DFT results

## MgSe<sub>2</sub>Zn (space group P-4m2), Pt interstitial (Pt<sub>i</sub>), an ordered alloy
HSE06 results
nearest-neighbour distance d<sub>NN</sub> of Pt (neighbour: Se), charge +2: 2.56 Å
nearest-neighbour distance d<sub>NN</sub> of Pt (neighbour: Se), charge +1: 2.31 Å
nearest-neighbour distance d<sub>NN</sub> of Pt (neighbour: Zn), charge 0: 2.38 Å